Calculated properties

TiCo3Ir2Al2 (P-4m2)
functional: r2SCAN
nearest-neighbour Co–Al distance: 2.52 Å
distance between nearest cobalt atoms: 2.52 Å
nearest-neighbour Co–Ir distance: 2.56 Å
nearest-neighbour Ir–Al distance: 2.56 Å
nearest-neighbour Ti–Ir distance: 2.57 Å

Tl2Co3Cl8 (C2/m, no. 12)
functional: r2SCAN+U+rVV10
net magnetic moment μ: 0.0 Bohr magnetons per atom

CaScGa2 (P4/mmm, no. 123)
functional: r2SCAN
absorption cross section per unit volume of a small sphere in water from 400 to 700 nm: 15 μm²/μm³
absorption cross section per unit volume of a small sphere in water from 700 to 1350 nm: 6.0 μm²/μm³

La2Au3GaAl4 (P-4m2, no. 115)
functional: r2SCAN
electric field gradient (EFG) V_zz at lanthanum nuclei: 6.75 ×10²¹ V/m²
lanthanum electric field gradient (EFG) asymmetry parameter: 0.58
magnitude of the La quadrupole coupling constant: 33.6 MHz
highest NQR transition frequency for La: 6.95 MHz
electric field gradient (EFG) V_zz at gallium nuclei: -8.95 ×10²¹ V/m²
gallium electric field gradient (EFG) asymmetry parameter: 0.00

Cu5Zn (Amm2, no. 38)
functional: r2SCAN
interband ε_2 at 0.5 eV: 53
interband ε_2 at 0.75 eV: 20
interband ε_2 at 1 eV: 12
interband ε_2 at 1.25 eV: 15
interband ε_2 at 1.5 eV: 17
interband ε_2 at 2 eV: 10

ordered Pt2Sn0.5Ge0.5 (C2/c, no. 15)
functional: r2SCAN
density of states at the Fermi level: 0.19 per eV per atom

K2Na2OsO6 (C2/m, no. 12)
functional: r2SCAN
cohesion energy calculated with SO coupling: 4.15 eV per atom

CuRhO3 (Cmmm, no. 65)
functional: r2SCAN+U
interband ε_2 at 0.5 eV: 8.7
interband ε_2 at 0.75 eV: 16
interband ε_2 at 1 eV: 11
interband ε_2 at 1.25 eV: 13
interband ε_2 at 1.5 eV: 11
interband ε_2 at 2 eV: 6.4

CaLaAuTe3 (Cmcm)
functional: r2SCAN+rVV10
m_h* (∥ c): 0.49 m_0
m_h* (∥ a): 0.73 m_0
hole eff. mass (b direction): 1.6 m_0

Rh2IrZn9 (P-1, no. 2)
functional: r2SCAN
density of states at the Fermi level: 0.36 per eV per atom

C6H14Cl6N2Pt (R-3m, no. 166)
functional: HSE06
calculated electronic band gap: 3.3 eV

1T-ZrS2 (P-3m1)
functional: r2SCAN + SOC
spin splitting of the valence band: 0.00 meV
valence-band spin-splitting coefficient α: 0.00 eV Å
CB spin splitting: 0.00 meV
spin-splitting coefficient α_CB: 0.00 eV Å